Calculated properties

When trigonal AgNaCl2 in P-3m1 is calculated with DFT-r2SCAN, the energy of formation is -1.4 eV/atom.

When orthorhombic SiGe in Pmma (+3.6% uniaxial strain along [001]) is calculated with GFN1-xTB (tight binding), the lowest optical phonon at the zone centre (negative if imaginary) is 86.74 cm⁻¹.

We ran DFT-PBEsol on InGaB2N4 in P3m1 and found that its volume is 9 Å³/atom.

When orthorhombic VMnO4 in Pmn21 (+4.5% shear strain between [100] and [001]) is calculated with DFT-PBE, the mean distance to the nearest neighbour is 1.879 Å, the shortest distance from V to its first shell of neighbours is 1.862 Å and the longest distance from V to its first shell of neighbours is 2.016 Å.

When B2 RbCl (-1% biaxial strain in the (110) plane) is calculated with DFT-PBE, the mean electron mass is 0.37 m_e. In the lab, unstrained RbCl (Fm-3m) shows an electron mass of 1 m_e (polaron mass, low magnetic field, approximate, cyclotron resonance).

When CuBiO2 in P4mm (at 8 GPa) is calculated with DFT-PBEsol, the change in volume is -8.851 %.

When a sheet of WS2 (+3% biaxial strain in its plane) is calculated with MS2 (remark: without LO-TO splitting), the top optical phonon is 433 cm-1.

We ran DFT-PBEsol on hexagonal ZnCu3NiCo3 in P-6m2 (at 8 GPa) and found that its change in volume is -3.709 %.

We ran DFT-r2SCAN on In2CdF4 in I4/mmm and found that its hole mass (harmonic mean over directions) is 2.305 m_e.

When monoclinic SnK2Cl6 in P21/c is calculated with DFT-PBEsol, the energy of formation is -1.5 eV/atom. Experimentally, SnK2Cl6 (Fm-3m) has a formation enthalpy of -1477 kJ/mol (298 K).

We ran PBE+U+D3(BJ) on rhombohedral Cu3AuOS in R3m (remark: doubtful: it relaxed to a cell whose proportions differ from the given one's by over 8%) and found that its calculated band gap is 1.5 eV.

When tetragonal ZrHf3S8 in P-4m2 is calculated with MACE-MPA-0 (machine-learned potential), the volume is 21 Å³/atom.